IPZn₂ (P6̄m2, #187) / PBEsol (remark: without LO-TO splitting) / maximum zone-center phonon frequency (no LO-TO splitting) 224 1/cm
Ge₃O₈Zr (C222, #21) / WC (remark: doubtful) / directional harmonic mean hole mass ⟨1/m_h*⟩⁻¹ 2.855 m₀
Li₂O₆SbTa (R3, #146) / LDA / elastic stiffness constant C13 103.8 GPa / elastic stiffness constant C33 299.8 GPa / elastic stiffness constant C44 128.5 GPa / Hill-averaged Poisson ratio 0.211 / longitudinal acoustic velocity (polycrystalline average) 6.602 km/s / S-wave velocity of the polycrystalline material 3.998 km/s
AgFeHf2O6 (R3) / r²SCAN+rVV10 / calculated band gap E_g 1.26 eV
Ge₃Ni₃PtSi (Pm, #6), uniaxial strain ∥ [001]: -1.6% / SevenNet-0 (machine-learned potential) / elastic strain energy 0.737 meV/atom / longitudinal stress in uniaxial tension (+) or compression (−) -1.049 GPa
Ru2Cl3Br3 (Amm2) / LDA (remark: doubtful: it includes the strain energy of another functional's geometry) / heat of formation -0.70 eV/atom
In2GaAl2P5 (Cm), +2.25% biaxial strain in the (100) plane / PBEsol / mean atomic volume 22.9 Å3/atom
FPSrZn (P4/nmm, #129) / PBE+D4 / directional harmonic mean hole mass ⟨1/m_h*⟩⁻¹ 0.432 m₀